DFT results

| formula | space group | method | volume-normalized absorption cross section of a small nanosphere in water (400–700 nm) [μm²/μm³] | volume-normalized absorption cross section of a small nanosphere in water (700–1350 nm) [μm²/μm³] |
|---|---|---|---|---|
| tetragonal ordered Hf0.5Zr1.5Zn | P4/mmm | r2SCAN | 16 | 4.5 |
| tetragonal platinum indium bismuth phosphide Pt7InBi2P2 | I4/mmm | r2SCAN | 13 | 3.7 |
| MgAuZn | Cmcm | r2SCAN | 16 | 3.7 |
| tetragonal NbAgGa2 intermetallic | P4/mmm | r2SCAN | 12 | 7.2 |
| tetragonal Ir2ZnSn intermetallic | I4/mmm | r2SCAN | 19 | 7.3 |
| MgPdPt2 | P4/mmm | r2SCAN | 16 | 3.9 |
| orthorhombic Mg5GaAl2 intermetallic | Cmcm | r2SCAN | 4.8 | 1.1 |
| Y4MgZn2Ga | R-3m | r2SCAN | 15 | 5.6 |